DFT results

When a Si atom (bonded to 4 I) of intact adsorbed SiI4 on bare Si(100) in the p(2×2) buckled-dimer reconstruction (coverage 0.85 per nm²) is calculated with r2SCAN ΔSCF on r2SCAN+rVV10 geometries (remark: its lab check passed, but had no case like this; at best metastable, as a reacted form is lower; less sure, as electrons probably drifted into a level that the hole pulls down), the Si 2p3/2 core-level binding energy (CLBE, from the surface's pre-adsorption vacuum level, aligned to one measured peak) is 106.92 eV, the silicon 2p3/2 core-electron binding energy shift (ΔCEBE) from the same level in the substrate is 2.67 eV and the screening component of the substrate-referenced silicon 2p3/2 binding-energy shift is -0.32 eV. We ran PBEsol ΔSCF on r2SCAN+rVV10 geometries on a Si atom (in C3H7Cl2Si; bonded to C and 2 Cl, and to O of the surface) of the adsorbed product of the step O-H* + Si(nPr)Cl3 → O-Si(nPr)Cl2* + HCl on amorphous SiO<sub>2</sub> bearing 4.1 OH groups per square nanometer (coverage 0.69 per nm²) (remark: its lab check passed, but had no case like this; one small patch, and a learned potential made the glass; the surface is metastable, as it has a lower form; the product may have lower forms) and found that its Si 2p3/2 core-level binding energy (CLBE, from the surface's pre-adsorption vacuum level, aligned to one measured peak) is 108.28 eV and its silicon 2p3/2 core-electron binding energy shift (ΔCEBE) from the same level in the substrate is -0.31 eV.